Computed values

Calculations on gaseous GeBr4⁻ (doublet, anion of: germanium tetrabromide) with ωB97X-D3(BJ) yield a minimum Ge–Br distance between central atom and ligand of 2.379 angstrom, a maximum Ge–Br distance (central atom to ligand) of 2.509 angstrom, a smallest angle between two Ge–Br bonds at the same Ge atom of 102 ° and a largest angle subtended at Ge by two Br atoms of 138 °.